Crystal & System & Functional & Result \\
\hline
PbFCl & sheet & PET-OMAD-S (machine-learned potential) & average in-plane Young's modulus of the sheet 48.54 N/m \\
ScSbSeTe2 & sheet & PET-OMAD-S (machine-learned potential) & average in-plane Young's modulus of the sheet 52.77 N/m \\
WSeTe & sheet & r2SCAN meta-GGA & average in-plane Young's modulus of the sheet 107.1 N/m \\
SbTeCl & sheet & r2SCAN meta-GGA & average in-plane Young's modulus of the sheet 33.16 N/m \\
NpTeO5 & sheet & DFT (PBEsol) & average in-plane Young's modulus of the sheet 61.25 N/m; maximum atom-resolved spin moment 0.776 μ_B \\
InS & sheet & DFT (PBEsol) & average in-plane Young's modulus of the sheet 57.79 N/m \\
CeNI & sheet & MACE-MPA-0 (machine-learned potential) & average in-plane Young's modulus of the sheet 105.0 N/m \\
MoSSe & sheet & Stillinger-Weber (force field) & average in-plane Young's modulus of the sheet 96.59 N/m \\